Simulation summary

Formula	Space group	Case	Functional	Remark	Result
W3SnS4Se4	Pm	-	OFR2	-	D(E) averaged from about 0.4 eV below to about 0.4 eV above E_F 0.222 states/eV per atom
FePt3Ni8	P2/m	neutral Fe on the Pt site (next to 2 Fe and 10 Ni), supercell of 24 atoms	r²SCAN+rVV10	-	D(E) averaged from about 0.4 eV below to about 0.4 eV above E_F 0.933 states/eV per atom; spin polarization near the Fermi level -65.63 %; cell spin magnetic moment 23.94 Bohr magnetons; largest local magnetic moment (spin contribution) 3.256 Bohr magnetons
SrNiO3	Pm-3m	Mg substituting for Ni, 1 in 8	DFT (r2SCAN)	doubtful	D(E) averaged from about 0.4 eV below to about 0.4 eV above E_F 0.779 states/eV per atom; spin polarization near the Fermi level 10.76 %; cell spin magnetic moment 2.03 Bohr magnetons; largest local magnetic moment (spin contribution) 0.763 Bohr magnetons
Sc5Ga2Sn	Fmmm	neutral vacant Sn site, supercell of 32 atoms	hybrid DFT (HSE06)	-	D(E) averaged from about 0.4 eV below to about 0.4 eV above E_F 0.688 states/eV per atom
La2Ni3Ga2	P2_1/m	neutral vacant Ni site (6-fold site), supercell of 28 atoms	optPBE-vdW	-	D(E) averaged from about 0.4 eV below to about 0.4 eV above E_F 0.657 states/eV per atom
SrMg11Ni	P-1	neutral N interstitial, 26-atom cell	DFT (PBEsol)	-	D(E) averaged from about 0.4 eV below to about 0.4 eV above E_F 0.499 states/eV per atom
Y2NiZn	Fm-3m	-	hybrid DFT (HSE06)	-	D(E) averaged from about 0.4 eV below to about 0.4 eV above E_F 0.525 states/eV per atom; G_VRH 33.24 GPa; Hill Young's modulus E_H 86.59 GPa; elastic stiffness c11 122.7 GPa; elastic stiffness c12 48.22 GPa; elastic stiffness c44 30.81 GPa
V7Rh	Im-3m	-	DFT (r2SCAN)	-	D(E) averaged from about 0.4 eV below to about 0.4 eV above E_F 1.202 states/eV per atom